DFT results

[r²SCAN] Al3 P2 Sb1 [Immm]: theoretical bandgap = 0.00 eV
[HSE06+D3(BJ)] C₆H₈N₂O₃ [C2/c], at 6 GPa: theoretical direct gap E_g,dir = 4.406 eV, m_h* (harmonic average over directions) = 5.568 m0
[r²SCAN] Nb-Mo-Ni compound Nb₂MoNi [Fm-3m], at the lattice parameters of Nb₂MoRu (remark: doubtful: the cells may be in different spin or electronic states, so their differences needn't come from the stated change): C44 = 64.88 GPa
[HSEsol] As2 B3 In1 N2 [Pmm2]: theoretical bandgap = 0.50 eV
[MACE-MPA-0 (machine-learned potential)] MnFe3B4 [C2/m]: shear modulus (VRH average) = 176.1 GPa, VRH-averaged elastic modulus E = 416.0 GPa, largest normal-mode wavenumber at the simulation cell's Brillouin-zone center = 728.6 cm-1, E − E(Pmm2 ordering) = 0.143 meV per atom, ν_VRH = 0.181, polycrystalline P-wave velocity = 7.993 km/s
[PET-OMat-S (machine-learned potential)] zirconium tantalum nickel silicide (ZrTaNi₂Si₄) [P4mm]: ΔE_f = -0.59 eV atom⁻¹
[optB88-vdW] RbNbH6 [Pmmm], at 2.5 GPa: electronic DOS in a window of about ±0.2 eV centered on the Fermi energy = 0.332 states/eV per atom
[HSE06] La-Ru-Al compound La₃Ru₂Al₃ [C2/m]: theoretical bandgap = 0.00 eV
[HISS] Nb-Co-Ni compound NbCo₆Ni₅ [Cmmm] (remark: doubtful: the cell isn't fully relaxed): net magnetic moment μ = 1.27 μB per atom
[SevenNet-l3i5 (machine-learned potential)] InAsO4 [P21/c]: lowest zone-center optical phonon frequency (negative if imaginary) = 99.64 cm-1
[GAM] As2 Cs1 Mg3 P1 Zn1 [Pmm2]: V/N = 26.7 Å³/atom
[rVV10] ordered TaSnS₃.₅Se₀.₅ [P3m1]: ΔE_f = -0.73 eV atom⁻¹
[MACE-MPA-0 (machine-learned potential)] LaRhH6 [R-3m]: V/N = 9.4 Å³/atom
[r²SCAN+rVV10] manganese copper arsenide (MnCu₅As) [P4/mmm], at 20 GPa: electronic DOS in a window of about ±0.2 eV centered on the Fermi energy = 0.439 states/eV per atom, spin polarization P close to the Fermi level = -21.25 %, largest atomic spin magnetic moment = 3.875 μB
[PBEsol] palladium silicide (PdSi₂) [C2/m]: ΔE_f = -0.28 eV atom⁻¹
[SOGGA] Pd-Ag-Sn compound PdAgSn₆ [P-1], at the lattice parameters of PdNiSn₆: electronic DOS in a window of about ±0.2 eV centered on the Fermi energy = 0.442 states/eV per atom
[HSE06+D3] Ga2TeS [R3m], -2% uniaxial strain along [1-100]: theoretical bandgap = 1.32 eV
[LDA] O2 Sc2 Se1 [Immm] (remark: doubtful: it includes the strain energy of another functional's geometry): ΔE_f = -3.20 eV atom⁻¹
[PBEsol] Cl2 S1 Sb2 Se1 Zn1 [Cm]: theoretical bandgap = 1.01 eV
[rev-vdW-DF2] TiS2 [R-3m], at 3 GPa: electronic DOS in a window of about ±0.2 eV centered on the Fermi energy = 0.229 states/eV per atom, average Fermi velocity = 3.633 10⁵ m/s
[r²SCAN] Cr-Co compound CrCo₅ [P4/mmm] (remark: doubtful: it includes the strain energy of another functional's geometry): ΔE relative to Cmmm = -65.81 meV per atom
[BEEF-vdW] S1 Se1 Sn3 Te1 [C2], ordered C2 structure with 71% unlike-atom pairs (remark: doubtful: it includes the strain energy of another functional's geometry): ΔE_f = -0.38 eV atom⁻¹
[optB86b-vdW] As1 P1 Te3 [C2/m]: V/N = 27.0 Å³/atom
[PET-OMAD-S (machine-learned potential)] Pd-In compound Pd₄In₃ [R-3], ε_[1-100] = +0.75%, uniaxial: V/N = 16.8 Å³/atom